## Yb₆Nb₁₃C₁₈ (R-3m)
DFT (r2SCAN) results
largest atomic moment: 0.57 μB
magnetisation: 0.00 T
size of the spin polarisation at Fermi level: 0.00 %

## MgSiAs₂ (Pna2₁)
DFT (r2SCAN) results
shear modulus: 32 GPa
Young's modulus: 82 GPa

## Sc₆TeO₁₂ (R-3)
DFT (r2SCAN) results
bulk modulus: 178 GPa

## (100)-oriented W₂GaGeSi₂ surface (Aem2)
DFT (r2SCAN) results
work function: 4.19 eV

## YRhTe (F-43m)
r²SCAN+rVV10 results
shear modulus: 50 GPa
Young's modulus: 131 GPa

## Pb2Ni2O7 (Fd-3m)
DFT (r2SCAN) results
largest atomic moment: 0.91 μB
magnetisation: 0.19 T
size of the spin polarisation at Fermi level: 85 %
lead of parallel spins over the best other order: 23 meV per magnetic atom

## In6Al6SbAs11 (P2221)
r²SCAN+rVV10 results
bulk modulus: 67 GPa

## Sr3Bi2O (Cmcm)
HSE06 with spin-orbit coupling results
calculated band gap: 0.00 eV

## Y₅Sn₃ (P6₃/mcm)
DFT (r2SCAN) results
remark: the magnetic order is undecided
largest atomic moment: 0.04 μB
magnetisation: 0.02 T
size of the spin polarisation at Fermi level: 1 %
lead of parallel spins over the best other order: 0.0 meV per magnetic atom

## Sr₃Cu₂Sn₂P₄ (R-3m)
r²SCAN+rVV10, with faces that a learned potential relaxed and DFT didn't results
formation energy of a 5 nm particle, from slabs that a learned potential relaxed and DFT didn't: -0.689 eV per atom

## Be₃Ga₂Si₆O₁₈ (P6/mcc)
DFT (r2SCAN) results
bulk modulus: 183 GPa

## Ni₅Ga₂N (Cmmm)
DFT (r2SCAN) results
calculated band gap: 0.00 eV

## (112)-oriented HfPt₅Zn surface (P4/mmm)
DFT (r2SCAN) results
surface energy: 1.82 J/m2

## Ga18Se17 (C2/m)
r²SCAN+rVV10 results
formation energy: -0.61 eV/atom

## Ba₂In₂B₃N₃ (P321)
DFT (r2SCAN) results
magnetic moment: 0.00 μB/atom

## LaV3O9 (P21/m)
DFT (r2SCAN) results
density: 4.19 g/cm³
energy above competing phases: 15 meV/atom
cohesive energy: 6.18 eV/atom

## BaSrAlSbO6 (F-43m)
DFT (r2SCAN) results
magnetic moment: 0.00 μB/atom

## CuMg₈Hg₆MoTe₁₆ (Cm)
hybrid DFT (HSE06) results
calculated band gap: 0.00 eV

## Na₂BiTaO₆ (P2₁/c)
hybrid DFT (HSE06) results
calculated band gap: 2.84 eV

## Li2Ta5Ru3Ir3Al2Sn3 (C2), (11-2) surface
DFT (r2SCAN) results
remark: may be polar
surface energy: 2.25 J/m2

## La₆Cu₇GaO₁₄ (R-3)
DFT (PBEsol) results
magnetic moment: 0.00 μB/atom

## Cd₂Al₄S₇ (Cmm2)
r²SCAN+rVV10 results
density: 3.19 g/cm³
energy above competing phases: 40 meV/atom
cohesive energy: 4.08 eV/atom

## La16TbIr15O48 (P1)
r²SCANh results
remark: 4f moments left out
magnetic moment: 0.00 μB/atom

## LaCu₃Ti₄O₁₂ (Im-3)
DFT (r2SCAN) results
formation energy: -2.67 eV/atom

## Bi2Hf35Sn11O96 (P2)
DFT (r2SCAN) results
density: 8.94 g/cm³
energy above competing phases: 43 meV/atom
cohesive energy: 6.93 eV/atom

## NaLi₆V₈B₁₈F₂ (P3m1)
DFT (r2SCAN) results
magnetic moment: 0.00 μB/atom

## Ag₈Mg₁₆Ga₇SnPS₃₁ (Cm)
r²SCANh results
volume: 22.3 Å³/atom

## K3GdSc2O6 (C2/m)
hybrid DFT (HSE06) results
calculated least direct gap: 5.25 eV
calculated band gap with spin-orbit coupling: 5.12 eV

## Al2Se3 (Cc), (100) surface
DFT (r2SCAN) results
remark: perhaps lowered by a distortion
surface energy: 0.51 J/m2

## NiTa₂O₆ (P4₂/mnm)
r²SCAN+U results
shear modulus: 95 GPa
Young's modulus: 249 GPa

## Tb7MnBr12 (R-3)
r²SCAN+rVV10 results
formation energy: -1.74 eV/atom

## TaGe₂ (Pnma)
DFT (LDA) results
calculated band gap: 0.00 eV
experimental value: TaGe2 (C40, P6222): band gap = 0 eV (a metal, no gap)